Simulation summary

r²SCAN+rVV10 gives Tm$_{5}$Zn$_{2}$Te$_{2}$ (Cmce, #64) (remark: 4f levels left out) a computed band gap of 0.0 eV.
r²SCAN+U predicts that LiV$_{2}$O$_{5}$ (Pmn2$_{1}$, #31) has a shear modulus of 31 GPa and a Young's modulus of 79 GPa.
r²SCAN, for the best-conducting or the mean polarisation predicts that La$_{2}$Pt$_{4}$AlSi$_{3}$ (P$\bar{4}$m2, #115) (remark: above a zero of ε1 at 2.08 eV that is too damped to count) has an energy of the lowest plasmon for the best-conducting or the mean polarisation of 15.62 eV.
DFT (r2SCAN) predicts that a (102) slab of Pd9Mn2Y (P4/mmm) has a surface energy of 1.7 J/m².
DFT (r2SCAN) predicts that La2Al7 (P-3m1) has a density of 4.06 g/cm³, an energy above competing phases of 33 meV/atom, a cohesive energy of 4.06 eV/atom and a states at Fermi level of 0.34 per eV per atom.
the Boltzmann equation for a metal (on r²SCAN's electron-phonon coupling, with PBEsol's spin-orbit correction) predicts that Sc$_{5}$SbSe$_{5}$ (C2/m, #12) has a mean free path of electrons at 300 K in r2SCAN, with any correction for spin-orbit coupling of 6.8 nm, a phonon-limited resistivity at 300 K of 35.82 μΩ cm, a resistivity at 300 K of a square wire 8 nm wide in r2SCAN, with any correction for spin-orbit coupling of 46.6 μΩ cm, a Drude lifetime of the electrons at 300 K in r2SCAN, with any correction for spin-orbit coupling of 12.5 fs, a ratio of the highest to the lowest resistivity by direction in r2SCAN, with any correction for spin-orbit coupling of 1.38 and a phonon-limited resistivity at 300 K along the best direction in r2SCAN, with any correction for spin-orbit coupling of 31.96 μΩ cm.
rev-vdW-DF2 gives SbNS$_{2}$F$_{6}$ (C2/m, #12) a volume of 17 Å³ per atom.
DFT (r2SCAN) predicts that the (105) surface of AgRuO4 (I41/a) has a work function of 5.4 eV.
DFT (r2SCAN) gives Mg2IrIn (F-43m) a shear modulus of 27.7 GPa and a Young's modulus of 76.7 GPa.
DFT (r2SCAN) predicts that Fe2Co3Ga (P-3m1) has a formation energy of -0.2 eV per atom.
DFT (r2SCAN) gives Li$_{3}$Ni$_{4}$TiO$_{8}$ (C2/m, #12) a formation energy of -1.9 eV per atom.
DFT (r2SCAN) gives Co$_{7}$Ge$_{3}$ (C2/m, #12) a density of 9.09 g/cm³, an energy above competing phases of 75 meV/atom, a cohesive energy of 4.46 eV/atom and a states at Fermi level of 0.51 per eV per atom.